Computed values

orthorhombic AuHfNi2Zn3Zr2 (space group Amm2, No. 38) by r2SCAN -> electron occupation of the 5d subshell per hafnium atom 3.3, barycentre of the filled part of the Hf 5d band referenced to the Fermi energy -2.34 eV, electron occupation of the 4d subshell per zirconium atom 3.4, barycentre of the filled part of the Zr 4d band referenced to the Fermi energy -2.19 eV, electron occupation of the 3d subshell per nickel atom 8.8, barycentre of the filled part of the Ni 3d band referenced to the Fermi energy -2.28 eV
NbV3Ga2C2 (space group P3m1) by r2SCAN -> density of states at the Fermi level 0.58 per eV per atom
cubic EuPd3 (space group Pm-3m, No. 221) by r2SCAN -> reflectance (λ = 450 nm) 38 %, reflectance (λ = 550 nm) 41 %, reflectance (λ = 633 nm) 47 %, reflectance (λ = 650 nm) 48 %
orthorhombic BaO4ScY (space group Pnma, No. 62) by r2SCAN + spin-orbit coupling -> spin splitting ΔEVB 0.00 meV, valence-band spin-splitting constant 0.00 eV Å, magnitude of the conduction-band spin splitting 0.00 meV, spin-splitting strength α in the conduction band 0.00 eV Å